First-principles data

| crystal | space group | method | lowest optical-branch frequency at the BZ center (negative for an imaginary mode) [1/cm] |
|---|---|---|---|
| KPbF3 | Pm-3m | PBEsol+D3 | -137.0 |